When Ga4Sn3Pb (I-42m) is calculated with PBE+D3, the electronic DOS in a window of about ±0.2 eV centered on the Fermi energy is 0.491 states/eV per atom.
We ran PBE on SrMnOsO4 (I4mm) and found that its electronic DOS in a window of about ±0.2 eV centered on the Fermi energy is 0.388 states/eV per atom, its degree of spin polarisation around E_F is -5.90 % and its max. atomic spin moment m_s is 4.501 Bohr magnetons.
When PbSiGe2 (P-4m2) (+0.5% biaxial strain in the (001) plane) is calculated with rev-vdW-DF2, the electronic DOS in a window of about ±0.2 eV centered on the Fermi energy is 0.117 states/eV per atom, the ΔE vs. the undeformed cell is 0.335 meV atom⁻¹ and the direction-averaged in-plane stress σ_ip (positive for tension) is 0.400 GPa.
When TiPt2Se6 (No. 164) (+2.4% uniaxial strain along [1-100], other dimensions held) is calculated with PBE+D3(BJ), the electronic DOS in a window of about ±0.2 eV centered on the Fermi energy is 0.285 states/eV per atom, the ΔE vs. the undeformed cell is 5.347 meV atom⁻¹ and the σ_uniaxial (tensile > 0) is 3.481 GPa.
We ran r²SCAN on Hf2TaNb2C5 (No. 12) and found that its electronic DOS in a window of about ±0.2 eV centered on the Fermi energy is 0.306 states/eV per atom.
We ran PW91 on NbC (P63/mmc) and found that its electronic DOS in a window of about ±0.2 eV centered on the Fermi energy is 0.481 states/eV per atom and its average Fermi velocity is 4.246 10⁵ m/s.
We ran PBEsol on CoPtAgAl (No. 216) (remark: doubtful) and found that its electronic DOS in a window of about ±0.2 eV centered on the Fermi energy is 0.882 states/eV per atom and its max. atomic spin moment m_s is 0.859 Bohr magnetons.
We ran PBE on gamma′-Fe4C (No. 221) and found that its electronic DOS in a window of about ±0.2 eV centered on the Fermi energy is 1.057 states/eV per atom, its degree of spin polarisation around E_F is -70.53 % and its max. atomic spin moment m_s is 3.029 Bohr magnetons.